Computed values

| formula | space group | method | remark | top zone-centre optical mode [1/cm] |
|---|---|---|---|---|
| AuCr₃ | No. 223 | PET-OMat-S (machine-learned potential) | without LO-TO splitting | 224 |
| Al₂TeSe | No. 187 | vdW-DF2 | without LO-TO splitting | 418 |
| Pb2Pt2SSe3 | P4mm | DFT (PBEsol) | without LO-TO splitting | 325 |
| Pt6Mn5Al | C2/m | DFT (PBEsol) | not the ground state; without LO-TO splitting | 308 |